1. In₆P₃As₂Sb (P3m1, no. 156), Te atom occupying an As lattice site (site 2 of 2), 1 in 6: PBE (remark: doubtful: it includes the strain energy of another functional's geometry) substitution energy 0.21 eV
2. Ti₄SSe₇ (Pm, no. 6), P atom occupying a Se lattice site (site 7 of 7), 1 in 28: PBE+D3(BJ) substitution energy 1.07 eV
3. alpha-Si₃N₄ (P31c, no. 159), S atom occupying a N lattice site (site 3 of 4), 1 in 16: SevenNet-0 (machine-learned potential) substitution energy 3.32 eV
4. ilmenite-type MgSnO₃, Ga atom occupying a Mg lattice site, 1 in 8: PBEsol substitution energy 3.24 eV
5. Cd₂Hg₂S₃Se (R3m, no. 160), In atom occupying a Hg lattice site (next to 3 S and 1 Se), 1 in 8: PBE substitution energy -0.62 eV
6. MgCdZn₂O₄ (Pmm2, no. 25), In atom occupying a Cd lattice site, under -3% of biaxial strain in the (100) plane ({100} on the underlying tetragonal axes), 1 in 4: AM05 substitution energy -0.37 eV
7. InGaBAs₃ (P3m1, no. 156), Se atom occupying an As lattice site (next to 3 B and 1 Ga), 1 in 12: PBEsol (remark: doubtful: it includes the strain energy of another functional's geometry) substitution energy -0.03 eV
8. Al13Os4 (P-1), Cd substituting for Al (site 7 of 7), 1 in 26: SevenNet-l3i5 (machine-learned potential) substitution energy 1.26 eV
9. InGa₂Al₃N₆ (P3m1, no. 156), Sn atom occupying a Ga lattice site (site 2 of 2), 1 in 6: PBE (remark: doubtful) substitution energy 2.78 eV
10. YScSi₂O₇ (C2, no. 5), Bi atom occupying a Si lattice site, 1 in 6: r2SCAN substitution energy 8.34 eV
11. beta-PbO (Pbcm), Al substituting for Pb, 1 in 16: PET-OMat-S (machine-learned potential) (remark: doubtful: it includes the strain energy of another functional's geometry) substitution energy -2.33 eV
12. LiHS (Ama2, no. 40), Zn atom occupying a Li lattice site, 1 in 16: LDA (remark: doubtful: it includes the strain energy of another functional's geometry) substitution energy 3.02 eV
13. In3GaO6 (R3), Sn substituting for In (site 2 of 3), 1 in 12: PBE+D3 (remark: doubtful: it includes the strain energy of another functional's geometry) substitution energy 0.69 eV
14. CdSnF₆ (R3̄, no. 148), In atom occupying a Cd lattice site, 1 in 4: MACE-MPA-0 (machine-learned potential) (remark: doubtful: it relaxed to a cell whose proportions differ from the given one's by over 8%) substitution energy -1.01 eV
15. Li₆LaYBi₄ (P2/m, no. 10), Sb atom occupying a Bi lattice site (next to 2 La, 7 Li and 1 Y), 1 in 8: PBE substitution energy -0.41 eV
16. Y₂CuGa₈ (Cmmm, no. 65), Al atom occupying a Ga lattice site (site 2 of 3), 1 in 24: PBE substitution energy 0.21 eV